Simulation summary

Cu3Au-type Mn₃Ge by r2SCAN meta-GGA => net moment 2.35 μB per atom [measured: Mn3Ge (D0_22, I4/mmm): saturation moment per atom 0.23 μB (298 K, composition Mn3.4Ge)]
orthorhombic VTaNb₂Ge₂ in Immm, same cell size and shape as Zr₂TaVGe₂ by r2SCAN meta-GGA => density of states within about 0.2 eV of the Fermi level 0.636 states/eV per atom, shear modulus (Hill average) 54.32 GPa, Young's modulus (Hill average) 142.6 GPa, Poisson's ratio (Hill average) 0.312, longitudinal speed of sound in a polycrystal 4.755 km/s, transverse speed of sound in a polycrystal 2.483 km/s
monoclinic Cu₂ScHfSi₂ in P2₁/m, under biaxial strain of -1.2% in the (100) plane by DFT (PBEsol) => volume 14.8 Å³ per atom
monoclinic Al₄Cu₄NiCo in Cm, -1% uniaxial strain parallel to [001] by r2SCAN meta-GGA => lattice constant a 11.58 Å, lattice constant b 4.014 Å, lattice constant c 6.602 Å, density 6.178 g/cm³, mean distance to the nearest neighbour 2.398 Å, shortest distance from Co to its first shell of neighbours 2.397 Å
Pb2SnSi3C6 in P1 by DFT (PBEsol) => volume 13.9 Å³ per atom
Ca2MnBr6 in R-3 by DFT-LDA => energy of formation -1.84 eV per atom
orthorhombic GeSiC in Ima2 by r2SCAN meta-GGA => energy of formation 0.60 eV per atom
trigonal Sn₃Se₄Te₂ in P3m1 by HSE06+D3(BJ) => density of states within about 0.2 eV of the Fermi level 0.372 states/eV per atom
trigonal Cd₂RbCsSbP in P3̄m1, same cell size and shape as CsRbZn₂SbP by r2SCAN meta-GGA => theoretical band gap 0.00 eV
triclinic CsSe₃ in P1̄, same cell size and shape as CsS₃ by HSE06 hybrid DFT => theoretical band gap 1.15 eV
triclinic C₂₀H₁₆ in P1̄, pressure: 3 GPa by DFT-LDA => theoretical smallest direct gap 2.676 eV
hexagonal Ru₃Mo₂Nb in P6̄m2 by DFT (PBEsol) => density of states within about 0.2 eV of the Fermi level 0.972 states/eV per atom